First-principles data

Crystal, Theory, Remark, Atomic adsorption energy with respect to the isolated atom (negative means binding) [eV]
In adatom on Os(0001), GGA-PBEsol, the same calculation in r2SCAN+rVV10 missed its lab check on metal adatoms, -3.483
a single Ti adatom on Al(100), r2SCAN+rVV10, this method missed its lab check on metal adatoms; functionals disagree on its spin, -3.483
a single Ag adatom on bare monoclinic ZrO2(-111), GGA-PBEsol, the same calculation in r2SCAN+rVV10 missed its lab check on metal adatoms, -0.729
single Ta adatom on clean α-Al2O3(0001), r2SCAN+rVV10, this method missed its lab check on metal adatoms, -3.797
a single Ga adatom on Cu(110), GGA-PBEsol, the same calculation in r2SCAN+rVV10 missed its lab check on metal adatoms, -3.704
Bi adatom on W(110), RPBE, the same calculation in r2SCAN+rVV10 missed its lab check on metal adatoms, -3.869
a single Mg adatom on bare GaAs(110), rev-vdW-DF2, the same calculation in r2SCAN+rVV10 missed its lab check on metal adatoms, -1.292
Ge adatom on Hf(0001), RPBE, not checked against measurements; the slab's magnetism may be an artefact, -4.148
"isolated Au(ads) on biaxially strained Ti(0001) (ε = −3%, compressive)", r2SCAN+rVV10, this method missed its lab check on metal adatoms; the clean slab's structure differs between functionals, -4.445
a single Mn adatom on Ir(111) under 1.5% of biaxial tension, r2SCAN+rVV10, this method missed its lab check on metal adatoms; the program warned about an electronic state, -4.038
single Rh adatom on one-layer MoSe2, rev-vdW-DF2, the same calculation in r2SCAN+rVV10 missed its lab check on metal adatoms, -3.002
single Al adatom on 4H-SiC(0001) with one H bonded to each top Si atom, GGA-PBEsol, the same calculation in r2SCAN+rVV10 missed its lab check on metal adatoms, -0.619
single tin adatom on a bare TaC(100) surface, r2SCAN+rVV10, this method missed its lab check on metal adatoms, -3.617
single chromium adatom on a bare AlN(10-10) surface, HSE06+D3(BJ)//r2SCAN+rVV10, the same calculation in r2SCAN+rVV10 missed its lab check on metal adatoms, -2.001
Ge/1T-ZrS2 monolayer (single adatom), HSE06+D3(BJ)//r2SCAN+rVV10, not checked against measurements; the program warned about an electronic state; may depend on the cell and k-mesh, -2.370
a single F adatom on Rh(111), RPBE, not checked against measurements, -3.298
single Ir adatom on one-layer MoTe2, GGA-PBEsol, the same calculation in r2SCAN+rVV10 missed its lab check on metal adatoms, -4.262
individual tungsten adatom on a two-monolayer pseudomorphic niobium film on Ta(110), RPBE, the same calculation in r2SCAN+rVV10 missed its lab check on metal adatoms; the added element's arrangement is assumed, -5.532
a single Au adatom on bare InAs(110), GGA-PBEsol, "the same calculation in r2SCAN+rVV10 missed its lab check on metal adatoms; the adatom is metastable, as it's lower once it enters or rearranges the surface", -2.535
Pb adatom on Ru(10-10), RPBE, the same calculation in r2SCAN+rVV10 missed its lab check on metal adatoms; the program warned about an electronic state; the slab's magnetism may be an artefact, -4.071
a single Cu adatom on monolayer 1T-PtS2, HSE06+D3(BJ)//r2SCAN+rVV10, the same calculation in r2SCAN+rVV10 missed its lab check on metal adatoms, -1.781
one Sb adatom on unpassivated Si(100) with buckled Si–Si dimers in a p(2×2) arrangement, HSE06+D3(BJ)//r2SCAN+rVV10, "not checked against measurements; the adatom is metastable, as it's lower once it enters or rearranges the surface; D3's coefficients switch near this geometry", -3.031
single Ta adatom on monolayer h-BN under 3% of biaxial tension, GGA-PBEsol, the same calculation in r2SCAN+rVV10 missed its lab check on metal adatoms, -1.419
a single H adatom on V(110), r2SCAN+rVV10, not checked against measurements; the slab's magnetism may be an artefact, -3.377